First-principles data

Q: What does rSCAN give for Ni4Sn3Si (Pm) (-1.5% biaxial strain in the (010) plane)?
A: The density of states within about 0.2 eV of the Fermi level is 0.295 states/eV per atom.